Calculated properties

- N-terminated (10-11) surface of ε-phase TaN with a layer of adsorbed O atoms, lateral cell area: 1.12 nm²: optB88-vdW//rev-vdW-DF2 (remark: not checked against measurements; the surface itself rearranges; at best metastable in rev-vdW-DF2; may be far too high, as forms that rebuild the surface were set aside) average formation energy per adsorbate at a coverage of 21.4 nm⁻², relative to gas-phase O2 -2.42 eV